When GaAlIn2S4 (space group C2, #5) is calculated with WC, the cell volume per atom is 23.2 Å³/atom.
We ran PBEsol on Ti3ZrC2S2(11-20) (space group P3m1, #156) (6.5 Å slab) and found that its average nearest-neighbour interatomic distance is 2.161 angstrom, its film thickness t from the outermost nuclear positions is 5.486 angstrom and its shortest nearest-neighbor distance is 2.039 angstrom.